{"compound": "YAg2AlH8", "space_group": "I-4", "method": "PET-MAD-S 1.6 (machine-learned potential)", "volume [Å³ per atom]": 10.4}
{"compound": "NiAs-type molybdenum mononitride", "system": "+0.75% uniaxial deformation along [0001]", "method": "GGA-PBEsol", "density of states within about 0.2 eV of the Fermi level [states/eV per atom]": 0.479, "mean Fermi velocity [10⁵ m/s]": 6.974, "uniaxial stress, positive in tension [GPa]": 5.102}
{"compound": "Cu2CdHfO4", "space_group": "C2/m", "system": "+2% biaxial strain in the (001) plane", "method": "GGA-PBE", "longest distance from Hf to its first shell of neighbours [Å]": 2.148, "strain normal to the (001) plane [%]": -2.513}
{"compound": "trigonal tellurium", "method": "GGA-PBE", "remark": "doubtful", "lattice constant a [Å]": 4.510, "mean distance to the nearest neighbour [Å]": 2.893, "experiment": "a = 4.457, c = 5.927 Å (trigonal (A8))"}
{"compound": "2H-SiC", "space_group": "P63mc", "system": "started as wurtzite", "method": "PET-OMat-S (machine-learned potential)", "energy relative to the P63mc (form 1) structure [meV/atom]": 4.26}
{"compound": "SrCaHf2O6", "space_group": "I-42m", "system": "-1.2% biaxial strain in the (001) plane", "method": "r²SCAN", "energy relative to the unstrained cell [meV/atom]": 3.892, "mean in-plane stress, positive in tension [GPa]": -3.979}
{"compound": "TiGeSi4N8", "space_group": "I-4", "method": "GGA-PBE", "remark": "doubtful", "formation energy [eV per atom]": -0.77}
{"compound": "HfTiB2", "space_group": "Pmc21", "system": "-4.5% biaxial strain in the (001) plane, other dimensions held", "method": "GGA-PBEsol", "mean distance to the nearest neighbour [Å]": 2.059, "shortest distance from Hf to its first shell of neighbours [Å]": 2.378, "longest distance from Hf to its first shell of neighbours [Å]": 2.469}
{"compound": "CdZnSSe", "space_group": "P3m1", "system": "(11-20) plane strained biaxially by -1.5%", "method": "Stillinger-Weber (force field)", "energy relative to the unstrained cell [meV/atom]": 4.707, "mean in-plane stress, positive in tension [GPa]": -2.130}
{"compound": "NbRe2", "space_group": "I4/mmm", "method": "optB88-vdW", "density of states within about 0.2 eV of the Fermi level [states/eV per atom]": 0.828, "shear modulus (Hill average) [GPa]": 122.8, "Young's modulus (Hill average) [GPa]": 323.6, "elastic constant C11 [GPa]": 448.4, "elastic constant C12 [GPa]": 223.1, "elastic constant C13 [GPa]": 215.9}
{"compound": "Cu2InGaO4", "space_group": "P-3m1", "method": "GGA-PBE", "volume [Å³ per atom]": 12.9}
{"compound": "HfZrGe2O8", "space_group": "P2", "method": "GW (G₀W₀@PBE)", "computed smallest direct gap [eV]": 5.592}